formula  symmetry  system  method  remark  result
alpha-quartz O2Si  P3221  complex of a boron substitutional on silicon and fluorine in an interstitial position (B_{Si}–F_{i}), charge -1, spin 1/2, about C1 symmetry, nucleus: O with 2 Si at 1.66 to 1.84 Å, part of the defect and with the most spin  r²SCAN on HSE06 geometries  in a test radical the isotropic part was over 25% off the all-electron value  a_iso(¹⁷O) -45.1 MHz; b(¹⁷O) in A∥ = a + 2b -86.0 MHz
monoclinic HfO2  P21/c  tin substitutional on hafnium (Sn_{Hf}), charge +1, spin 1/2, about C1 symmetry, nucleus: O with 1 Sn at 2.03 Å and 2 Hf at 2.05 to 2.15 Å, 2.73 Å from the atom with the most spin  DD-PBE0 on HSE06 geometries  -  a_iso(¹⁷O) -3.21 MHz; b(¹⁷O) in A∥ = a + 2b -4.89 MHz; ¹⁷O nuclear quadrupole coupling e²Qq/h -3.18 MHz; spin-up minus spin-down electron count in the atom's Voronoi cell 0.025 electrons
α-Al2O3  R-3c  complex of a vacancy on the aluminum sublattice and hydrogen in an interstitial position (V_{Al}–H_{i}), charge -1, spin 1/2, about C1 symmetry, nucleus: O with 4 Al at 1.86 to 2.08 Å, 2.29 Å from the atom with the most spin  r²SCAN on HSE06 geometries  in a test radical the isotropic part was over 25% off the all-electron value  a_iso(¹⁷O) -37.5 MHz; b(¹⁷O) in A∥ = a + 2b -25.3 MHz